| Compound | Symmetry | System | Functional | Remark | Result |
|---|---|---|---|---|---|
| a-InGaZnO (In:Ga:Zn = 1:3:2) | - | O atom (bonded to 3 Ga and 1 Zn; 2.87 Å from the defect) at an O vacancy (charge 0; the missing O was bonded to 1 In, 1 Ga and 1 Zn; nearest metals Ga at 1.4 Å, Zn at 1.6 Å, In at 2.4 Å, Ga at 3.1 Å and In at 3.4 Å) | r2SCAN | not checked against measurements; a learned potential made the glass; with the core hole its sign may differ | initial-state O 1s binding-energy shift (relative to its element's mean in the defect-free film) 0.36 eV; initial-state O 1s binding-energy shift (relative to the same atom without the defect) -0.04 eV |
| the reaction MoO(OH)I2* + H* → MoOI2* + H2O* on Mo(321) | - | - | optB88-vdW//rev-vdW-DF2 | the same calculation in rev-vdW-DF2 missed its lab check; a bond is so stretched that an adsorbate may be little more than its pieces; the path may rise further; the barrier may be far too high, as the path may not begin at the reactant's lowest pose; only an estimate, as no saddle converged | activation barrier from the separately adsorbed reactants 2.02 eV |
| model 2 of an amorphous HfO₂ film on amorphous SiO₂ | - | Hf atom (bonded to 7 O at 2.08 to 2.42 Å; 6.0 Å into the amorphous HfO2 from the interface) in a stack | PBEsol ΔSCF on HSE06 geometries | atoms' shifts narrowly missed their lab check; one small model of the interface; the frozen core made Hf's shifts 21% too large in test molecules | core-level Hf 4f binding-energy shift (relative to the mean line inside the amorphous HfO2) -0.07 eV; initial-state part of the Hf 4f shift (relative to the mean line inside the amorphous HfO2) -0.05 eV; final-state (screening) part of the Hf 4f shift (relative to the mean line inside the amorphous HfO2) -0.02 eV |
| otherwise hydrogen-covered silicon (001)-(2×1) surface | - | reaction SiH2Cl* + H* → SiH2* + HCl(g) (elimination from an adsorbed fragment; the group's Cl leaves with the other site's H) at the two atoms of one dimer (Ge-SiH2Cl and Ge-H), surface cell area 2.36 nm² | ωB97M-V//r²SCAN+rVV10 | not checked against measurements | reaction energy (to the separated products, at the best site found) 2.15 eV |
| Σ3 (110) twist grain boundary in bcc Nb | - | - | RPBE | the same calculation in r2SCAN missed its lab check | grain boundary energy 0.248 J/m² |
| CCHCH₂CCCHCHC* → CCH₂CHC* + CCHCHC* on Ir(111) | - | - | harmonic transition-state theory on optB88-vdW//rev-vdW-DF2 | the same calculation in rev-vdW-DF2 missed its lab check on barriers | log10 of the forward rate constant in s⁻¹ (200 °C) -3.0; log10 of the forward rate constant in s⁻¹ (300 °C) -0.1; log10 of the forward rate constant in s⁻¹ (400 °C) 1.9; log10 of the backward rate constant in s⁻¹ (300 °C, per site at unit coverages) 0.8 |
| amorphous SiO2 with 4.1 OH per nm² | - | reaction Mo(CO)6 → Mo(CO)5* + CO at a full inhibitor layer of butylphosphonic acid (bound by BuPO3H2 + OH* → PC4H10O3* + H2O; 3.4 per nm²), 1.45 nm² cell | r²SCAN+rVV10 | not checked against measurements; from a constrained structure, not a true saddle; one patch of a glass that a learned potential made; the slab has a lower form | transition-state energy (relative to the separated reactants) 1.67 eV; activation barrier (from the adsorbed state) 2.49 eV; shift of the transition-state energy by the inhibitor (inhibited less uninhibited surface, each at its best site) 1.29 eV |
| solid Zn(C10H18NO)2 (C10H18NO has SMILES CCC(CC)N=C(C)C=C(C)[O-]) | - | molecular crystal, space group P21/c, 4 formula units per primitive cell | rev-vdW-DF2 | this method missed its lab check on differences between like compounds; this functional's sublimation energies depend on the pseudopotentials | static sublimation energy (no vibrations) 141.3 kJ/mol; sublimation enthalpy at 298 K (estimated as the static energy minus 2RT) 136.3 kJ/mol; energy to separate the crystal into unrelaxed molecules 149.4 kJ/mol; energy change of a free molecule on relaxing from its shape in the crystal -8.1 kJ/mol |
| bare W(110) | - | O atom (bonded to C, and to W of the surface; accepting an H bond from O) of intact adsorbed hexafluoroacetylacetone (enol), coverage 0.88 per nm² | r²SCAN ΔSCF on r²SCAN+rVV10 geometries | not checked against measurements | core-level O 1s binding-energy shift (relative to O bonded to C in gaseous Hhfac, after adding the adsorbate-free surface's work function) -2.85 eV; initial-state part of the O 1s shift (relative to O bonded to C in gaseous Hhfac, after adding the adsorbate-free surface's work function) 0.02 eV; final-state (screening) part of the O 1s shift (relative to O bonded to C in gaseous Hhfac, after adding the adsorbate-free surface's work function) -2.87 eV |
| aqueous conversion of [Sr(NH3)(H2O)8]²⁺ (tricapped trigonal prismatic, singlet) to [Sr(NH3)(H2O)7]²⁺ (dodecahedral, singlet) | - | mass-balanced with liquid-phase water | ωB97M-V/SMD//B3LYP-D4 with 12 explicit outer waters and a learned potential's vibrations | not checked against measurements; unsure by about 10 kJ/mol | standard Gibbs energy change at 25 °C 6.0 kJ/mol |
| SnSe₂ monolayer supported on a polar α-In₂Se₃-like In₂S₃ monolayer | - | cells: 1×1 on 1×1, polar layer: strained to match, dipole toward SnSe₂, fourfold side at the interface | rev-vdW-DF2 with spin-orbit coupling | not checked against measurements | conduction band edge of SnSe2 relative to the vacuum below the polar layer -6.835 eV |
| alpha-Al2O3 | R-3c | vacancy of O, net spin 1 μB at charge +1 and 0 μB at charge 0 | r2SCAN | such barriers missed their lab check, and real ones can be far lower | classical capture barrier from the configuration-coordinate curves (electron capture at charge +1) 0.99 eV; Marcus capture barrier (electron capture at charge +1) 0.76 eV; classical capture barrier from the configuration-coordinate curves (hole capture at charge 0) 0.46 eV; Marcus capture barrier (hole capture at charge 0) 0.46 eV |
| c-Si | - | Hf at an interstitial site, charge 0, spin 1, about C3v symmetry, nucleus: Si with 4 Si at 2.31 to 2.46 Å and 1 Hf at 2.52 Å, 2.52 Å from the atom with the most spin, mean of 3 alike | r²SCAN on HSE06 geometries | the ground state is unsure; sensitive to the k-mesh; the isotropic part lacks core polarization | isotropic ²⁹Si hyperfine coupling a -9.59 MHz; axial ²⁹Si hyperfine coupling b (A∥ = a + 2b) -1.34 MHz |
| inward diffusion of N at the Si-terminated MnP-type RhSi(011) surface | - | axes b < a < c, 1.3 N atoms/nm², from its most stable site up to 2.15 Å deep to that 2.15 to 4.3 Å deep | BEEF-vdW on rescaled rev-vdW-DF2 geometries | not checked against measurements; a whole plane shifted sideways, so it may depend on the slab's size | overall barrier (without zero-point energy) 1.58 eV |
| first intermediate in the aqueous cleavage of the P-O bond of PO(OH)2-OPO(OH)2 (a cluster model of phosphosilicate glass) by HF2⁻ | - | 3 further explicit waters, etchant at 1 mol/L, associative path; at this point: adduct | ωB97M-V/SMD//B3LYP-D4 | - | P-O Wiberg bond order (bond to the leaving group) 0.47; intrinsic atomic orbital charge on the central P 2.24 e; intrinsic atomic orbital charge on the leaving O -0.98 e; P-F Wiberg bond order (new bond) 0.49 |
| prereaction complex for the ligand exchange TaI₅(g) + AlH₃(g) → TaHI₄(g) + AlH₂I(g) | - | multiplicity: singlet | ωB97X-D3(BJ) | - | Ta-I distance (bond that the reaction breaks) 2.75 Å; Ta-I Mayer bond order (bond that the reaction breaks) 0.90; Al-H distance (bond that the reaction breaks) 1.60 Å; Al-H Mayer bond order (bond that the reaction breaks) 0.93; Ta-H distance (bond that the reaction forms) 3.87 Å; Ta-H Mayer bond order (bond that the reaction forms) 0.00 |